* ordered Ba₀.₅Ca₀.₅As (space group #187): PBEsol elastic constant C44 28.75 GPa, Poisson's ratio (Hill average) 0.261, longitudinal speed of sound in a polycrystal 4.129 km/s, transverse speed of sound in a polycrystal 2.347 km/s, elastic Debye temperature 248.7 K
* NiBiO₄ (space group #109): MACE-MPA-0 (machine-learned potential) elastic constant C44 45.98 GPa, Poisson's ratio (Hill average) 0.297, longitudinal speed of sound in a polycrystal 4.755 km/s, transverse speed of sound in a polycrystal 2.556 km/s, elastic Debye temperature 366.6 K
* Sr₃Al₂SnO₉ (space group #164): MACE-MPA-0 (machine-learned potential) elastic constant C44 73.58 GPa, Poisson's ratio (Hill average) 0.295, longitudinal speed of sound in a polycrystal 6.895 km/s, transverse speed of sound in a polycrystal 3.720 km/s, elastic Debye temperature 537.2 K
* ordered LaIr₂In₀.₅Ga₁.₅ (space group #115): PET-OMat-S (machine-learned potential) elastic constant C44 18.99 GPa, Poisson's ratio (Hill average) 0.405
* Y4ScAg5 (space group P4/mmm): PET-OMAD-S (machine-learned potential) elastic constant C44 37.04 GPa, Poisson's ratio (Hill average) 0.326, longitudinal speed of sound in a polycrystal 3.926 km/s, transverse speed of sound in a polycrystal 1.996 km/s, elastic Debye temperature 236.9 K
* Mn2AuC (space group R-3m): PET-OMat-S (machine-learned potential) elastic constant C44 55.23 GPa, Poisson's ratio (Hill average) 0.333
* CoCu₂Al (space group #160): EAM (force field) elastic constant C44 24.16 GPa, Poisson's ratio (Hill average) 0.352, longitudinal speed of sound in a polycrystal 4.271 km/s, transverse speed of sound in a polycrystal 2.043 km/s, elastic Debye temperature 292.5 K
* Ti₅Ru₄Al (space group #123): PET-MAD-S 1.6 (machine-learned potential) elastic constant C44 71.94 GPa, Poisson's ratio (Hill average) 0.273, longitudinal speed of sound in a polycrystal 5.895 km/s, transverse speed of sound in a polycrystal 3.295 km/s, elastic Debye temperature 444.4 K
* copper gallium diselenide (space group #121): PET-MAD-S 1.6 (machine-learned potential) elastic constant C44 1.20 GPa, Poisson's ratio (Hill average) 0.364
* InSnSb (space group R3m): PET-MAD-S 1.6 (machine-learned potential) elastic constant C44 14.37 GPa, Poisson's ratio (Hill average) 0.300, longitudinal speed of sound in a polycrystal 2.695 km/s, transverse speed of sound in a polycrystal 1.440 km/s, elastic Debye temperature 153.6 K
* ZrTa₂ (space group #194): EAM (force field) elastic constant C44 37.66 GPa, Poisson's ratio (Hill average) 0.358, longitudinal speed of sound in a polycrystal 4.036 km/s, transverse speed of sound in a polycrystal 1.896 km/s, elastic Debye temperature 233.1 K
* RhAuCuZn (space group F-43m): PBEsol elastic constant C44 104.3 GPa, Poisson's ratio (Hill average) 0.364